Simulation summary

Task: estimate the AM05 result for a neutral C interstitial in NiCu11Sn4 (space group Pmm2) (32-atom cell).
Answer: electronic density of states near the Fermi level (within about 0.4 eV) 0.274 states/eV per atom

Q: What does DFT-LDA give for the (110) surface plane of MgTaIr$_2$ (space group #123) (4.2 Å film)?
A: The work function Φ is 4.34 eV.

Q: What does GGA-PBEsol give for the (11$\bar{2}$0) surface plane of Al$_4$NP$_3$ (space group #160) (3.7 Å film)?
A: The mean nearest-neighbour distance is 2.114 Å, the film thickness t from the outermost nuclear positions is 2.551 Å and the minimum nearest-neighbour distance is 1.817 Å.

Task: estimate the PET-OMat-S+D3(BJ) (machine-learned potential) result for ZrPtSSe$_3$ (space group #8).
Answer: average volume per atom 22.3 Å³ per atom

Q: What does HSE06 hybrid DFT give for a neutral Ga-on-Sb antisite in In2GaPSb2 (space group I-4m2) (30-atom cell, from the pure elements) (remark: doubtful: it includes the strain energy of another functional's geometry)?
A: The defect formation energy is 1.57 eV.

Q: What does GGA-PBEsol give for Ga substituting for In in Ca2Zn3In (space group Cm) (1 in 4)?
A: The electronic density of states near the Fermi level (within about 0.4 eV) is 0.479 states/eV per atom.

Task: estimate the rVV10 result for BiSbSe$_3$ (space group #31).
Answer: electron band mass 0.39 mₑ

Task: estimate the v2-sregTM result for a lutetium atom occupying a niobium lattice site (LuNb) (6-fold site) in Nb$_3$B$_2$ (space group #127) (16.7% Lu).
Answer: electronic density of states near the Fermi level (within about 0.4 eV) 0.496 states/eV per atom

Q: What does HISS give for the (110) surface plane of LaY$_4$Au$_5$ (space group #123) (10.0 Å film)?
A: The calculated bandgap energy is 0.00 eV.

Q: What does GGA-PBEsol give for the (010) surface plane of lithium azide (LiN$_3$) (space group #12) (8.2 Å film)?
A: The IP is 5.80 eV.

Task: estimate the DFT-LDA result for the (10$\bar{1}$0) surface plane of NpIrSn (space group #189) (6.3 Å film) (remark: doubtful: it includes the strain energy of another functional's geometry).
Answer: surface formation energy 1.69 J m⁻²

Q: What does GGA-PBEsol give for CaCu$_2$GeS$_4$ (space group #121)?
A: The direction-averaged hole mass m$_h$ (harmonic mean) is 0.787 mₑ, the shear modulus (VRH average) is 15.49 GPa, the Young's modulus (Voigt–Reuss–Hill average) is 43.16 GPa, the C11 is 103.6 GPa and the C12 is 75.51 GPa.